Calculated properties

- InMg3Ag8La4 (Pm-3m, cubic): PET-MAD-S 1.6 (machine-learned potential) S-wave velocity of the polycrystalline material 0.687 km s⁻¹, elastic-constant Debye temperature T_D 81.49 K
- CuInY2 (P4/mmm, tetragonal): PBEsol S-wave velocity of the polycrystalline material 2.264 km s⁻¹, elastic-constant Debye temperature T_D 263.7 K
- HfMg2SiAs4 (I-4, tetragonal): SevenNet-l3i5 (machine-learned potential) S-wave velocity of the polycrystalline material 1.673 km s⁻¹, elastic-constant Debye temperature T_D 189.6 K
- GaAlSc2O6 (R3, rhombohedral): PBEsol S-wave velocity of the polycrystalline material 4.360 km s⁻¹, elastic-constant Debye temperature T_D 668.5 K
- Zr2HfScN (Cmc21, orthorhombic): PET-OMat-S (machine-learned potential) S-wave velocity of the polycrystalline material 2.796 km s⁻¹, elastic-constant Debye temperature T_D 346.9 K
- SnMg2SiO6 (R3, rhombohedral): MACE-MPA-0 (machine-learned potential) S-wave velocity of the polycrystalline material 4.256 km s⁻¹, elastic-constant Debye temperature T_D 647.0 K
- Co3Fe2MnP3 (Amm2, orthorhombic): PET-OMat-S (machine-learned potential) S-wave velocity of the polycrystalline material 3.674 km s⁻¹, elastic-constant Debye temperature T_D 548.0 K
- CoFeW4B4 (C2/m, monoclinic): MACE-MPA-0 (machine-learned potential) S-wave velocity of the polycrystalline material 3.782 km s⁻¹, elastic-constant Debye temperature T_D 574.3 K
- Ge3Sn2SiN8 (R-3m, rhombohedral): PET-OMAD-S (machine-learned potential) S-wave velocity of the polycrystalline material 4.586 km s⁻¹, elastic-constant Debye temperature T_D 686.5 K
- Ga4P2SbAs (I-4, tetragonal): SevenNet-l3i5 (machine-learned potential) S-wave velocity of the polycrystalline material 2.635 km s⁻¹, elastic-constant Debye temperature T_D 305.0 K
- AlGaAsSb (Pm, monoclinic): PET-OMat-S+D3(BJ) (machine-learned potential) S-wave velocity of the polycrystalline material 2.606 km s⁻¹, elastic-constant Debye temperature T_D 291.8 K
- Rh2FeMn (Fm-3m, cubic): PET-OMat-S (machine-learned potential) S-wave velocity of the polycrystalline material 2.964 km s⁻¹, elastic-constant Debye temperature T_D 410.5 K
- Hg2CdZn3S6 (P1, triclinic): PET-OMat-S (machine-learned potential) S-wave velocity of the polycrystalline material 2.060 km s⁻¹, elastic-constant Debye temperature T_D 241.0 K
- Zr4O4Te3S (R3, rhombohedral): MACE-MPA-0 (machine-learned potential) S-wave velocity of the polycrystalline material 2.189 km s⁻¹, elastic-constant Debye temperature T_D 283.9 K
- Si3Ge5 (P-43m): AM05 S-wave velocity of the polycrystalline material 3.588 km s⁻¹, elastic-constant Debye temperature T_D 422.0 K
- TiInAlMgN4 (P3m1, trigonal): PET-OMAD-S (machine-learned potential) S-wave velocity of the polycrystalline material 3.789 km s⁻¹, elastic-constant Debye temperature T_D 552.0 K